DFT results

1. orthorhombic Sc2ZrMg (Pmmm): PET-OMat-S (machine-learned potential) (remark: without LO-TO splitting) top zone-centre optical mode 223 cm⁻¹
2. rhombohedral La3BiO6 (R-3): DD-RSH-CAM theoretical VBM–CBM gap 4.70 eV
3. tetragonal LaPtGe3 (I4mm): r²SCAN+SOC density of states N(E) averaged over approximately EF ± 0.2 eV 0.263 states/eV per atom
4. LiScTe2 (R-3m): HSE theoretical Eg^dir 2.093 eV
5. orthorhombic W3Mo (Ama2): r²SCAN (remark: doubtful) density of states N(E) averaged over approximately EF ± 0.2 eV 0.326 states/eV per atom
6. Cu2ZnSiSSe3 (Cm), +0.8% biaxial strain in the (001) plane: r²SCAN strain energy 0.738 meV/atom, half-trace of the in-plane stress tensor (compression negative) 0.722 GPa
7. Li2MgPbSe3S (P1): r²SCAN volume 25.5 Å³ per atom
8. trigonal MgPb3Sn2Se6 (P3m1): PET-OMAD-S (machine-learned potential) (remark: without LO-TO splitting) top zone-centre optical mode 229 cm⁻¹
9. Mg2HfRh4In (P4/mmm): r²SCAN (remark: doubtful: the average over energy may be far from the value at the Fermi level itself, and can even change the other way) density of states N(E) averaged over approximately EF ± 0.2 eV 0.200 states/eV per atom
10. rhombohedral MgHgS2 (R3m): GLLB-SC hole effective mass (harmonic mean over directions) 0.409 m0
11. KLuPo2 (P63/mmc): GGA-PBEsol θD^el 149.6 K
12. tetragonal Hf3TiCN3 (I4mm): PET-OMat-S (machine-learned potential) (remark: without LO-TO splitting) top zone-centre optical mode 623 cm⁻¹
13. half-Heusler TiIrAs: HSE volume 16.9 Å³ per atom
14. cubic LiNbRhGa (F-43m): mBJ theoretical VBM–CBM gap 0.39 eV
15. rhombohedral Sc2Se2Te (R-3m): rVV10 conduction-band effective mass 0.77 m0
16. tetragonal ZrTiCo2Cu2In2 (P-4m2), (110)-plane biaxial strain: +1.6%, cell clamped out of plane: r²SCAN theoretical VBM–CBM gap 0.00 eV